NiPtSe4 in P2/m by r²SCAN+rVV10 -> K_0 56 GPa
monoclinic AgMgO6Se2 in C2/m, #12 by r2SCAN -> silver electric field gradient (V_zz) 5.08 ×10²¹ V/m², asymmetry parameter of the electric field gradient at Ag 0.66, magnesium electric field gradient (V_zz) -1.68 ×10²¹ V/m², asymmetry parameter of the electric field gradient at Mg 0.22, magnitude of the Mg quadrupole coupling constant 8.10 MHz, position of the highest-frequency peak in the magnesium NQR spectrum 2.41 MHz
orthorhombic CrFe3 in Immm, #71 by r2SCAN -> V/N 11.8 A^3/atom
Li2SeO3 in P-1 by r²SCAN+rVV10 -> hole effective mass at 18° from [011] 2.8 mₑ, hole effective mass at 11° from [1−11] 3.1 mₑ, hole effective mass at 26° from [10−1] 4.9 mₑ
CePu3P4 in Cmmm by r2SCAN -> total magnetic moment per atom 1.98 μ_B/atom
rhombohedral Ac3K4O8Y in R-3m, #166 by r2SCAN -> V/N 19.1 A^3/atom
La2Ir3Si5 in Ibam by r2SCAN -> CIELAB lightness L* 70, a* (CIELAB colour) 2, b* (CIELAB color) -2, colour coordinate C* (CIELAB) 3
tetragonal NbPtRu2 in P4/mmm, #123 by r2SCAN -> electronic density of states at the Fermi level N(E_F) 0.69 per eV per atom